DFT-r2SCAN run on TaWAs2 in P21/c, 2 + 2 superlattice finished: W–neighbour distance averaged over the 8 closest atoms = 2.671 Å, Ta–neighbour distance averaged over the 8 closest atoms = 2.721 Å